Compound  Symmetry  Case  Functional  Calculated Eg (direct) [eV]  Energy relative to the unstrained structure [meV atom⁻¹]  Direction-averaged in-plane stress σip (positive for tension) [GPa]
Pb3Si3N8  P-6  -0.8% biaxial strain in the (0001) plane  HSE06  1.401  1.564  -2.066